{"compound": "Ni9Al3C", "space_group": "P4/mmm", "system": "substitutional lead on the aluminum site (Pb_Al) (site 1 of 2), 16.7% Pb doping", "method": "DFT (r2SCAN)", "remark": "doubtful: the average over energy may be far from the value at the Fermi level itself, and can even change the other way", "density of states within about 0.4 eV of the Fermi level [states/eV per atom]": 0.579}
{"compound": "Pd2Se3(0001)", "space_group": "R-3c", "system": "thickness t = 10.9 Å", "method": "r2SCAN+rVV10", "remark": "doubtful: it includes the strain energy of another functional's geometry", "surface energy [J/m2]": 0.32}
{"compound": "Rh4Ni3Ge", "space_group": "I4/mmm", "system": "(100) surface, 9.5 Å film", "method": "vdW-DF-C09", "remark": "doubtful: it includes the strain energy of another functional's geometry", "surface energy [J/m2]": 2.62}
{"compound": "HfFe4Ge2", "space_group": "P4_2/mnm", "method": "DFT (r2SCAN)", "density of states within about 0.4 eV of the Fermi level [states/eV per atom]": 0.662, "spin polarisation near the Fermi level [%]": -35.43, "largest spin moment on one atom [μB]": 2.616}
{"compound": "InSb2Se4", "space_group": "C2/m", "method": "rev-vdW-DF2", "lattice constant a [Å]": 7.109, "lattice constant b [Å]": 4.113, "lattice constant c [Å]": 12.88, "density [g/cm³]": 6.057, "mean distance to the nearest neighbour [Å]": 2.867, "mean distance from Se to its 3 nearest neighbours [Å]": 2.875}
{"compound": "pentatantalum trisilicide", "space_group": "Fmmm", "system": "substitutional platinum on the silicon site (Pt_Si) (10-fold site), 1/12 substitution", "method": "DFT (LDA)", "density of states within about 0.4 eV of the Fermi level [states/eV per atom]": 0.360}
{"compound": "L12 Pt3Sn", "space_group": "Pm-3m", "system": "(311) surface, 3.6 Å film", "method": "DFT (PBEsol)", "work function [eV]": 4.96}
{"compound": "SrPd2Au4(100)", "space_group": "I4/mmm", "system": "thickness t = 10.4 Å", "method": "HISS", "work function [eV]": 4.55}
{"compound": "LaTaGe", "system": "thin film exposing the (100) face, thickness: approx. 8 Å, indexing: ordered cell", "method": "hybrid DFT (HSE06)", "computed band gap [eV]": 0.00}
{"compound": "Ag6Cd2HgSn3S6Se6", "space_group": "P1", "method": "PET-OMAD-S (machine-learned potential)", "formation energy [eV/atom]": -0.26}
{"compound": "Sc6As2S(110)", "space_group": "C2/m", "system": "thickness t = 14.1 Å", "method": "PET-OMat-S (machine-learned potential)", "surface energy [J/m2]": 1.26}
{"compound": "Hf4Zr4C4N", "space_group": "C2/m", "method": "DFT (LDA)", "remark": "doubtful: it includes the strain energy of another functional's geometry", "formation energy [eV/atom]": -1.00}
{"compound": "Ti2ZnO(001)", "space_group": "Cmcm", "system": "thickness t = 8.2 Å", "method": "hybrid DFT (HSE06)", "computed band gap [eV]": 0.00}
{"compound": "LaZr8", "space_group": "I4/mmm", "system": "neutral vacant zirconium site (Va_Zr) (next to 1 La and 11 Zr), supercell of 27 atoms", "method": "DFT (r2SCAN)", "density of states within about 0.4 eV of the Fermi level [states/eV per atom]": 1.256}
{"compound": "8H-cadmium iodide", "space_group": "P3m1", "system": "substitutional tellurium on the iodine site (Te_I) (site 2 of 8), 1/24 substitution", "method": "rVV10", "net spin moment of the cell [μB]": 1, "largest spin moment on one atom [μB]": 0.378}
{"compound": "Mg2HfZr3N6", "space_group": "C2/m", "system": "(010) surface, 14.3 Å film", "method": "vdW-DF3-opt2", "remark": "doubtful: it includes the strain energy of another functional's geometry", "surface energy [J/m2]": 2.57}